Task: estimate the HSE result for MoTiY$_{2}$CSi$_{2}$ (Cm, no. 8) (ordered Cm structure with 100% unlike-atom pairs).
Answer: calculated band gap 0.0 eV